DFT results

| crystal | space group | case | functional | remark | ⁵⁹Co nuclear quadrupole coupling constant [MHz] |
|---|---|---|---|---|---|
| HfZrO$_4$ | #7 | Co$_{Hf}$ defect, polar orthorhombic phase, Hf and Zr in alternate (001) planes, charge 0, spin 5/2, about C1 symmetry, nucleus: Co with 6 O at 1.96 to 2.09 Å, part of the defect and with the most spin | r2SCAN on HSE06 geometries | not checked against measurements; a lower, rearranged state exists | 125 |
| Si2N2O | Cmc21 | Co on Si's site, charge -1, spin 2, about C1 symmetry, nucleus: Co with 1 O at 1.79 Å and 3 N at 1.88 Å, part of the defect and with the most spin | DD-PBE0 on HSE06 geometries | not checked against measurements | 186 |